First-principles data

| Compound | Symmetry | System | Theory | Remark | Result |
|---|---|---|---|---|---|
| Hg$_{2}$Cd$_{3}$Se$_{4}$Te | No. 44 | -1% biaxial strain parallel to (100) | MACE-MPA-0 (machine-learned potential) | - | energy relative to the unstrained structure 1.221 meV atom⁻¹; average of the two in-plane principal stresses (tension taken as positive) -0.614 GPa |
| BaPbSn$_{2}$O$_{6}$ | No. 25 | -1.5% biaxial strain parallel to (010) | PBEsol | - | energy relative to the unstrained structure 6.447 meV atom⁻¹; average of the two in-plane principal stresses (tension taken as positive) -4.803 GPa |
| La2Mo2C3 | C2/m | -1.5% biaxial strain in the (100) plane | PBEsol | - | energy relative to the unstrained structure 4.322 meV atom⁻¹; average of the two in-plane principal stresses (tension taken as positive) -2.825 GPa |
| RhSn2 | Cmce | +2% biaxial strain in the (010) plane, other dimensions held | MACE-MPA-0 (machine-learned potential) | - | energy relative to the unstrained structure 10.27 meV atom⁻¹; average of the two in-plane principal stresses (tension taken as positive) 3.721 GPa |
| ordered Sc$_{0.25}$Al$_{0.75}$N | No. 160 | -1.5% biaxial strain parallel to (11$\bar{2}$0) | MACE-MPA-0 (machine-learned potential) | - | energy relative to the unstrained structure 5.428 meV atom⁻¹; average of the two in-plane principal stresses (tension taken as positive) -4.968 GPa |
| Fe3Co | Immm | +4.5% biaxial strain in the (010) plane, other dimensions held | MACE-MPA-0 (machine-learned potential) | - | energy relative to the unstrained structure 67.86 meV atom⁻¹; average of the two in-plane principal stresses (tension taken as positive) 18.24 GPa |
| L12 PdCu$_{3}$ | - | uniaxial strain ∥ [111]: -3%, transverse dimensions constant | PET-OMat-S (machine-learned potential) | - | energy relative to the unstrained structure 10.05 meV atom⁻¹; stress along the uniaxial loading direction (positive for tension) -8.606 GPa |
| MgZn3O4 | Pm | +0.75% uniaxial strain along [001] | PET-OMat-S (machine-learned potential) | - | energy relative to the unstrained structure 0.265 meV atom⁻¹; stress along the uniaxial loading direction (positive for tension) 0.920 GPa |
| SrCu$_{4}$Sn$_{2}$ | No. 140 | +2.4% biaxial strain parallel to (001) | PET-MAD-S 1.6 (machine-learned potential) | - | energy relative to the unstrained structure 10.04 meV atom⁻¹; average of the two in-plane principal stresses (tension taken as positive) 3.496 GPa |
| alpha-quartz germania | - | -1% [0001] uniaxial strain | PBEsol | - | energy relative to the unstrained structure 0.406 meV atom⁻¹; stress along the uniaxial loading direction (positive for tension) -0.909 GPa |
| C$_{4}$H$_{6}$AuF$_{6}$N$_{2}$P | No. 205 | -1% [110] uniaxial strain | r2SCAN+D3(BJ) | doubtful: the cell may not be fully relaxed | energy relative to the unstrained structure 0.084 meV atom⁻¹ |
| Fe$_{5}$PtPd$_{3}$Ni | No. 99 | -1.5% biaxial strain parallel to (100) | PBEsol | doubtful | energy relative to the unstrained structure 8.058 meV atom⁻¹ |
| CSi$_{5}$ | No. 21 | +4.5% (010) biaxial strain, out-of-plane dimension fixed | PBEsol | - | energy relative to the unstrained structure 51.61 meV atom⁻¹; average of the two in-plane principal stresses (tension taken as positive) 10.31 GPa |
| Mn₄WNb | P3̄m1, #164 | +3% (0001) biaxial strain, out-of-plane dimension fixed | PET-MAD-S 1.6 (machine-learned potential) | - | energy relative to the unstrained structure 30.64 meV atom⁻¹; average of the two in-plane principal stresses (tension taken as positive) 11.75 GPa |
| ordered Mg$_{0.875}$Zn$_{0.125}$ | No. 187 | -0.5% [1$\bar{1}$00] uniaxial strain | PBEsol | - | energy relative to the unstrained structure 0.145 meV atom⁻¹; stress along the uniaxial loading direction (positive for tension) -0.346 GPa |
| AgCd2AlSe4 | Cm | +3% uniaxial strain along [100], other dimensions held | r²SCAN | - | energy relative to the unstrained structure 5.153 meV atom⁻¹; stress along the uniaxial loading direction (positive for tension) 2.192 GPa |
| monoclinic aluminium niobate | - | +0.8% [010] uniaxial strain | PET-OMat-S (machine-learned potential) | - | energy relative to the unstrained structure 0.562 meV atom⁻¹; stress along the uniaxial loading direction (positive for tension) 1.752 GPa |
| AgSnGaF$_{6}$ | No. 143 | +1.5% (0001) biaxial strain, out-of-plane dimension fixed | r2SCAN+rVV10 | - | energy relative to the unstrained structure 1.496 meV atom⁻¹; average of the two in-plane principal stresses (tension taken as positive) 1.917 GPa |
| In2Al3P5 | R3m | +1.5% biaxial strain in the (10-10) plane | SevenNet-l3i5+D3(BJ) (machine-learned potential) | - | energy relative to the unstrained structure 4.293 meV atom⁻¹; average of the two in-plane principal stresses (tension taken as positive) 2.062 GPa |
| Ag$_{7}$Al | No. 69 | shear strain of +3% between the [010] and [100] directions | GFN1-xTB (tight binding) | - | energy relative to the unstrained structure 1.774 meV atom⁻¹; tangential stress 0.975 GPa |
| Sn$_{2}$Ge$_{3}$Se$_{2}$Te$_{3}$ | No. 44 | -1.5% [001] uniaxial strain | r²SCAN | - | energy relative to the unstrained structure 0.571 meV atom⁻¹; stress along the uniaxial loading direction (positive for tension) -0.440 GPa |
| Co$_{4}$Rh$_{5}$Zn | No. 123 | -1% [100] uniaxial strain | PET-OMat-S (machine-learned potential) | - | energy relative to the unstrained structure 0.860 meV atom⁻¹; stress along the uniaxial loading direction (positive for tension) -2.124 GPa |
| ordered Hg$_{0.2}$Mg$_{0.8}$S | No. 82 | uniaxial strain ∥ [110]: +4.5%, transverse dimensions constant | CHGNet 0.3.0 (machine-learned potential) | - | energy relative to the unstrained structure 8.635 meV atom⁻¹; stress along the uniaxial loading direction (positive for tension) 2.539 GPa |
| In$_{2}$Al$_{4}$As$_{5}$Bi | No. 156 | -2.25% (0001) biaxial strain, out-of-plane dimension fixed | OFR2 | - | energy relative to the unstrained structure 13.74 meV atom⁻¹; average of the two in-plane principal stresses (tension taken as positive) -3.780 GPa |
| Hf$_{3}$Zr$_{3}$PtSb$_{2}$ | No. 189 | +2% biaxial strain parallel to (0001) | MS-B86bl | doubtful | energy relative to the unstrained structure 12.08 meV atom⁻¹ |
| FeSi-type RuSi | P213 | +1.6% uniaxial strain along [110] | PET-OMAD-S (machine-learned potential) | - | energy relative to the unstrained structure 2.335 meV atom⁻¹; stress along the uniaxial loading direction (positive for tension) 3.692 GPa |
| ThCr2Si2-type BaCu$_{2}$S$_{2}$ | - | shear strain of +3.6% between the [001] and [100] directions | MACE-MPA-0 (machine-learned potential) | - | energy relative to the unstrained structure 1.565 meV atom⁻¹; tangential stress 0.704 GPa |
| HgInGa4Se8 | P-42m | -1% biaxial strain in the (001) plane | r²SCAN | - | energy relative to the unstrained structure 0.444 meV atom⁻¹; average of the two in-plane principal stresses (tension taken as positive) 0.473 GPa |
| La$_{2}$FeRhGe$_{4}$ | No. 38 | -0.75% biaxial strain parallel to (010) | PBEsol | - | energy relative to the unstrained structure 1.358 meV atom⁻¹; average of the two in-plane principal stresses (tension taken as positive) -1.384 GPa |
| TiAl$_{2}$ | No. 141 | -0.8% biaxial strain parallel to (100) | MACE-MPA-0 (machine-learned potential) | - | energy relative to the unstrained structure 1.244 meV atom⁻¹; average of the two in-plane principal stresses (tension taken as positive) -1.595 GPa |
| Pb$_{4}$SnS$_{2}$Se$_{3}$ | No. 166 | +2% (0001) biaxial strain, out-of-plane dimension fixed | r²SCAN | - | energy relative to the unstrained structure 7.872 meV atom⁻¹; average of the two in-plane principal stresses (tension taken as positive) 2.228 GPa |
| CdHgSeTe | Pmm2 | +3% biaxial strain in the (010) plane, other dimensions held | vdW-DF2 | - | energy relative to the unstrained structure 14.80 meV atom⁻¹; average of the two in-plane principal stresses (tension taken as positive) 2.004 GPa |